DFT results

HSE06 at r2SCAN's lattice gives Ga on Al's site next to interstitial H in θ-Al2O3 (C2/m) (charge +1, C1 symmetry) a shortest H–O bond length at the defect (100-site supercell, single k-point) of 1.077 Å and a H···O separation between the defect's hydrogen atom and the nearest acceptor it points towards in the 100-site cell with a single k-point of 1.345 Å. HSE06 at r2SCAN's lattice gives Mg_Ti–H_i in anatase titanium(IV) oxide (I41/amd, No. 141) (net charge -1, C1 with pseudo-Cs symmetry) a bond length r(H–O) in the defect centre of 0.969 Å and a H...O separation between the hydrogen of the defect and the closest acceptor it points towards of 2.114 Å.